Simulation summary

We ran DFT (r2SCAN) on an O atom (bonded to 1 In, 1 Ga and 1 Zn; 4.00 Å from the defect) at an O vacancy (charge 0; the missing O was bonded to 2 In and 2 Zn; nearest metals Zn at 1.7 Å, In at 1.9 Å, In at 2.1 Å, Zn at 2.6 Å and Zn at 3.2 Å) in a-InGaZnO₄ model prepared by cooling at 270 K/ps (remark: not checked against measurements; a learned potential made the glass; with the core hole its sign may differ) and found that its initial-state ΔBE(O 1s) vs. the O mean in the defect-free film is 0.14 eV and its O 1s binding energy shift in the initial-state approximation, relative to the same atom without the defect is 0.02 eV.